Hf5Si3 (P63/mcm), partner: Si(111), face: (0 0 1) / r2SCAN / work of adhesion to Si(111) by r2SCAN: 2.99 J/m² / wetting ratio with Si(111) by r2SCAN: 0.73